Calculated properties

Crystal & Method & Remark & Result \\
\hline
*SiH$_2$N(C(CH$_3$)(NCH$_3$))(CH$_3$) → *SiHN(C(CH$_3$)(NCH$_3$))(CH$_3$) + *H over Ru(10$\bar{1}$5) & harmonic transition-state theory on rev-vdW-DF2 & this method missed its lab check on barriers & log10 k$_{fwd}$ (s⁻¹) at 200 °C 12.3; log10 k$_{fwd}$ (s⁻¹) at 300 °C 12.5; log10 k$_{fwd}$ (s⁻¹) at 400 °C 12.7; log10 of the reverse rate constant in s⁻¹ at 300 °C, per site at unit coverages 7.0 \\
ring-opening step cyclo[CCCCHCHCH]* -> CCHCHCHCC* on the Mo(321) surface & harmonic transition-state theory on optB88-vdW//rev-vdW-DF2 & the same calculation in rev-vdW-DF2 missed its lab check on barriers; the barrier may be too low, as DFT didn't follow the whole path & log10 k$_{fwd}$ (s⁻¹) at 200 °C 7.6; log10 k$_{fwd}$ (s⁻¹) at 300 °C 8.5; log10 k$_{fwd}$ (s⁻¹) at 400 °C 9.2; decadic logarithm of the backward rate coefficient in s⁻¹ at 300 °C 0.4 \\
the reaction CH2CH* + O* → C2H2* + OH* on Rh(111) & harmonic transition-state theory on optB88-vdW//rev-vdW-DF2 & the same calculation in rev-vdW-DF2 missed its lab check on barriers; a lower path, on which other bonds change too, may exist & log10 of the forward rate constant in s⁻¹ at 200 °C, per site at unit coverages 1.4; log10 of the forward rate constant in s⁻¹ at 300 °C, per site at unit coverages 3.5; log10 of the forward rate constant in s⁻¹ at 400 °C, per site at unit coverages 4.9; log10 of the reverse rate constant in s⁻¹ at 300 °C, per site at unit coverages 2.2 \\
the reaction Mo(NH3)* → Mo* + NH3* on Mo/N-terminated β-Mo2N(001) & harmonic transition-state theory on RPBE//rev-vdW-DF2 & - & log10 k$_{fwd}$ (s⁻¹) at 200 °C 2.7; log10 k$_{fwd}$ (s⁻¹) at 300 °C 4.3; log10 k$_{fwd}$ (s⁻¹) at 400 °C 5.5 \\